When an O atom (bonded to 2 In, 1 Ga and 1 Zn; 2.69 Å from the defect) at interstitial H (charge +1; as a hydroxyl; nearest metals Ga at 2.3 Å, Zn at 2.5 Å, In at 2.5 Å, Ga at 2.6 Å and Zn at 2.9 Å) in a-In–Ga–Zn–O with cation ratio In:Ga:Zn = 2:1:2 is calculated with r2SCAN (remark: not checked against measurements; a learned potential made the glass; without the cell's charged background, about 0.2 eV higher per unit of positive charge; with the core hole its sign may differ), the initial-state ΔBE(O 1s) vs. the O mean in the defect-free film is 0.63 eV and the ΔEB(O 1s, initial state) with respect to the same site in the defect-free cell is 0.05 eV.
When an O atom (bonded to 2 In, 1 Ga and 1 Zn; 2.71 Å from the defect) at an O vacancy holding one H (charge -1; as H on metal; the missing O was bonded to 1 In, 1 Ga and 2 Zn; nearest metals Zn at 1.9 Å, Zn at 2.1 Å, In at 2.7 Å, Ga at 2.7 Å and Zn at 3.1 Å) in InGaZnO4 in the amorphous state is calculated with r2SCAN (remark: not checked against measurements; a learned potential made the glass; metals trap two of the electrons, and in HSE06 such forms are almost never as stable as charge +1; without the cell's charged background, about 0.2 eV higher per unit of positive charge; with the core hole its sign may differ), the initial-state ΔBE(O 1s) vs. the O mean in the defect-free film is 0.05 eV and the ΔEB(O 1s, initial state) with respect to the same site in the defect-free cell is 0.09 eV.